First-principles data

DFT (r2SCAN) run on rhombohedral lanthanum aluminium oxide [R3̄c, rhombohedral], Al-site C finished: C–O nearest-neighbour bond length for charge +1 = 1.29 angstrom, displacement of C from the lattice site in charge state +1 = 0.94 angstrom, C–O nearest-neighbour bond length for charge 0 = 1.39 angstrom, displacement of C from the lattice site in charge state 0 = 0.75 angstrom, C–O nearest-neighbour bond length for charge -1 = 1.31 angstrom, displacement of C from the lattice site in charge state -1 = 1.53 angstrom